trigonal InAl2NAs2 (P3m1, no. 156), -0.5% (0001) biaxial strain / r2SCAN / strain energy per atom: 0.635 meV/atom / mean biaxial stress (tension positive): -0.952 GPa
orthorhombic Cr3C (Immm, no. 71) / r2SCAN / wavenumber of the lowest-lying optical phonon at the Brillouin zone centre (negative if imaginary): 184.5 1/cm
trigonal AlSiP (P3m1, no. 156) / HSE06 / calculated energy band gap: 1.66 eV
tetragonal V2Tl (I4/mmm, no. 139) / r2SCAN / E_form: 0.24 eV atom⁻¹